We ran PBE on AgCu$_{2}$Sn [Fm$\bar{3}$m, no. 225] (under biaxial strain of +4.5% in the (111) plane) and found that its density of states within about 0.2 eV of the Fermi energy is 0.250 states/eV per atom, its total energy per atom referenced to zero strain is 31.96 meV/atom and its average in-plane stress (σ$_{xx}$ + σ$_{yy}$)/2 (tensile > 0) is 6.598 GPa.